{"formula": "amorphous Al2O3 with 7.2 OH per nm²", "case": "dicarbonyl(cyclopentadienyl)cobalt adsorbed, 1.11 nm² cell", "xc": "transition-state theory on ωB97M-V//r2SCAN+rVV10", "remark": "not checked against measurements; includes a surface proton's move; one patch of a glass that a learned potential made; the slab has a lower form", "Arrhenius Ea for molecular desorption at 250 °C [eV]": 0.77, "log10 k_des (k_des in s⁻¹) for desorption of the intact molecule at 150 °C": 8.8, "log10 k_des (k_des in s⁻¹) for desorption of the intact molecule at 250 °C": 10.6, "log10 k_des (k_des in s⁻¹) for desorption of the intact molecule at 350 °C": 11.8, "log10 k_des (k_des in s⁻¹) for desorption of the intact molecule at 450 °C": 12.6}
{"formula": "Pca2_1 HfO2:W with 6.25% W and 3.12% charge-compensating vacancies, both on the cation sublattice", "case": "no applied stress, one quasirandom Hf29W2O64 supercell, single-domain homogeneous reversal, Pbcm-mediated, O crossing from one side of the cation planes to the other", "xc": "DFT-LDA", "remark": "not checked against measurements", "barrier height for polarization switching [meV per formula unit]": 151.9, "energy of the switched state referenced to the as-built state, dopants staying on the same sites [meV per formula unit]": 2.9, "spontaneous polarization Ps (half the switched charge along c) [μC/cm²]": 67.3}
{"formula": "gaseous SnCl2(OH)2", "xc": "PBE0-D3(BJ)", "electric dipole moment [D]": 0.63, "HOMO level [eV]": -9.53, "theoretical E_gap (HOMO-LUMO) [eV]": 7.03, "vibrational zero-point energy [kJ mol⁻¹]": 75.4, "absolute entropy at 298 K (standard state) [J/(mol K)]": 390, "harmonic wavenumber of the most intense infrared absorption [1/cm]": 3893}
{"formula": "gas-phase reaction Se(OMe)2 + NH3 → Se(NH2)(OMe) + MeOH", "xc": "ωB97M-V//PBE0-D3(BJ)", "remark": "not checked against measurements; the barrier from the reactants' complex may be much higher", "apparent enthalpy barrier of the single step at 298 K, relative to infinitely separated reactants [kJ mol⁻¹]": 135.0, "Δ‡G (one step, 298 K, 1 bar, from separated reactants) [kJ mol⁻¹]": 181, "Δ‡G (one step, 500 K, 1 bar, from separated reactants) [kJ mol⁻¹]": 213, "Δ‡G (one step, 700 K, 1 bar, from separated reactants) [kJ mol⁻¹]": 243}
{"formula": "a free-standing (100) film of 8 cation layers cut from anatase (I41/amd) TiO2", "case": "2×1 cell, with 4 HF taken up on each face per 72 Å² cell", "xc": "r2SCAN+rVV10", "remark": "not checked against measurements", "average bond length in cation layer 1 from the surface (averaged over both surfaces) [angstrom]": 1.920, "average bond length in cation layer 2 from the surface (averaged over both surfaces) [angstrom]": 1.942, "average bond length in cation layer 3 from the surface (averaged over both surfaces) [angstrom]": 1.946, "average bond length in cation layer 4 from the surface (averaged over both surfaces) [angstrom]": 1.945}
{"formula": "amorphous In-Ga-Zn oxide (In:Ga:Zn = 3:1:2)", "case": "In atom (with a share of the trapped electrons; neighbours O at 2.06, 2.07, 2.17, 2.26 and 2.27 Å; nearest metal In at 3.02 Å; 4.7 Å from the defect) at an O vacancy holding one H (charge -1; as H on metal; the missing O was bonded to 2 In, 1 Ga and 1 Zn; nearest metals Zn at 1.9 Å, Ga at 2.0 Å, In at 2.1 Å, In at 2.4 Å and Ga at 3.4 Å)", "xc": "LAK on r2SCAN geometries", "remark": "such values missed their lab check, which had only other elements; a learned potential made the glass; it may ionize in a larger cell; metals trap two of the electrons, and in HSE06 such forms are almost never as stable as charge +1", "quadrupole coupling constant C_Q of ¹¹⁵In [MHz]": -185, "EFG asymmetry parameter η": 0.60}
{"formula": "Mo(110) + 28.6 F/nm² (adsorbed on the bare surface)", "case": "reaction F(g) → F(surface), surface unit cell of 0.84 nm²", "xc": "r2SCAN+rVV10", "remark": "this method missed its lab check; a rebuilt layer, which a real surface needn't reach", "coverage-averaged reaction energy, 0 → this coverage [eV]": -4.53}
{"formula": "InGaZnO4", "sg": "P2/m", "case": "(Si_{Ga} + O_{i}) complex, Ga and Zn ordered in rows, charge 0, spin 1/2, about C1 symmetry, nucleus: In with 6 O at 2.14 to 2.26 Å, 3.59 Å from the atom with the most spin", "xc": "HSE", "remark": "this charge is never the stable one; the isotropic part lacks core polarization", "¹¹⁵In isotropic hyperfine constant [MHz]": 2.26, "b(¹¹⁵In) (A∥ = a + 2b) [MHz]": 0.37}
{"formula": "Si + Sr system (two neutral atoms in free space)", "case": "lowest-energy electronic solution found, head-on encounter, energy as ECM", "xc": "scalar-relativistic CCSD(T)", "remark": "not checked against measurements", "minimum internuclear distance at a collision energy of 1000 eV [angstrom]": 0.515, "minimum internuclear distance at a collision energy of 3000 eV [angstrom]": 0.3379}
{"formula": "a-SiO2 surface covered with fluorine at 4.1 atoms/nm²", "case": "reaction SiMe3(NMe2) → SiMe3* + NMe2* (opening one of the surface's Si-O bonds; SiMe3(NMe2) = (dimethylamino)trimethylsilane), supercell area 1.45 nm², p_gas = 10 Pa", "xc": "transition-state theory on optB88-vdW//r2SCAN+rVV10", "remark": "r2SCAN+rVV10 missed its lab check on sticking probabilities; an unconfirmed saddle; one patch of a glass that a learned potential made; the slab has a lower form; with estimated vibrations", "Arrhenius activation energy of the surface reaction starting from the adsorbed state at 250 °C [eV]": 1.19, "base-10 logarithm of the unimolecular rate constant from the adsorbed state in s⁻¹ at 250 °C": -1.0, "log10 kr (reverse reaction, kr in s⁻¹) at 250 °C": -4.7, "base-10 logarithm of the reactive sticking coefficient, 250 °C": -11.4}
{"formula": "zinc-blende Si0.5Ge0.5", "case": "(P_{Ge} + V_{Si}) complex, ordered alloy, ground-state structure in each charge state", "xc": "HSE", "remark": "not checked against measurements", "lowest principal elastic dipole moment at charge 0 (positive sign: defect expands the lattice) [eV]": -21.8, "median of the three elastic dipole tensor eigenvalues for the defect with charge 0 (positive when the crystal tends to expand) [eV]": -8.1, "largest principal value of the elastic dipole tensor in charge state 0 (positive for lattice expansion) [eV]": 1.3}
{"formula": "surface reaction CH2CO_ads → CH2C_ads + O_ads on single-crystal Cu(111)", "xc": "rev-vdW-DF2", "remark": "this method missed its lab check", "activation barrier relative to the adsorbed reactant [eV]": 1.32, "energy of the activated complex relative to the reactant in the gas phase [eV]": 0.93}